Within GFN1-xTB (tight binding), Sn7Si5 [P3m1] (-2% biaxial strain in the (0001) plane) is found to have a ΔE vs. the undeformed cell of 5.732 meV/atom and an average in-plane stress (tensile positive) of -1.478 GPa.

A two-dimensional (2D) nanosheet of tungsten disulfide (WS₂) (strained +3% along both in-plane axes) was studied in Stillinger-Weber (force field), where its ΔE vs. the undeformed cell equals 22.87 meV/atom and its avg. in-plane σ2D (tension > 0) equals 4.058 N/m.

Within PBEsol, ordered CsCl₀.₆Br₀.₄ [Cmmm, #65] (+1% uniaxial strain parallel to [010]) is found to have a V/N of 35.8 A^3/atom.

Ti₃SiO₈ [C2/m, #12] (at the lattice parameters of Sn₃SiO₈) was studied in PBE (remark: doubtful), where its electron effective mass equals 1.11 mₑ.

Within PET-MAD-S 1.6 (machine-learned potential), Ge2Sn [P3m1] (-0.75% biaxial strain in the (0001) plane) is found to have a ΔE vs. the undeformed cell of 0.992 meV/atom and an average in-plane stress (tensile positive) of -0.797 GPa.

cubic lead titanate [Pm3̄m, #221] was studied in PBEsol (remark: doubtful), where its electron effective mass equals 0.64 mₑ.

PbK₄CTe [R3m, #160] was studied in PBE+D3, where its calculated band gap equals 0.95 eV.

ordered W₀.₅Mo₀.₅S₂ [P3̄m1, #164] was studied in rev-vdW-DF2 (remark: doubtful), where its hole effective mass (harmonic mean over directions) equals 0.783 mₑ.

Within Stillinger-Weber (force field), Zn5HgS6 [P3m1] (remark: without LO-TO splitting) is found to have an ω_max(Γ) of 465 cm-1.

chromium diantimonide (CrSb₂) [Fdd2, #43] (+3% (010) biaxial strain, out-of-plane dimension fixed) was studied in PBE, where its avg. NN distance rNN equals 2.756 angstrom, its distance from antimony to the closest atom in its first coordination shell equals 2.756 angstrom and its maximum first-shell bond length around antimony equals 2.937 angstrom.

B₃N₂P [P3m1, #156] was studied in TPSS, where its mean density of states in a window of roughly ±0.4 eV centred on EF equals 0.053 states/eV per atom.

ordered In₀.₇₅Ga₀.₂₅Te₀.₅Se₀.₅ [F222, #22] (+1% (100) biaxial strain) was studied in PBE, where its ΔE vs. the undeformed cell equals 0.460 meV/atom and its average in-plane stress (tensile positive) equals 0.395 GPa.

Sn₄Ag₂HfCa [P4/mmm, #123] was studied in PBEsol, where its mean density of states in a window of roughly ±0.2 eV centred on EF equals 0.418 states/eV per atom.

Within GW (G0W0@PBE), ordered Sc₀.₅Ga₀.₅N [P3m1, #156] is found to have a calculated band gap of 2.73 eV.

NiHfSi₂ [Pmn2₁, #31] (+1.5% (001) biaxial strain) was studied in CHGNet 0.3.0 (machine-learned potential), where its V/N equals 14.5 A^3/atom.

CSi₉ [I4̄, #82] was studied in PBEsol, where its hole effective mass (harmonic mean over directions) equals 0.351 mₑ, its Hill-averaged shear modulus GH equals 72.19 GPa, its Young's modulus E in the Hill approximation equals 177.5 GPa, its elastic stiffness c11 equals 190.3 GPa and its elastic stiffness c12 equals 60.34 GPa.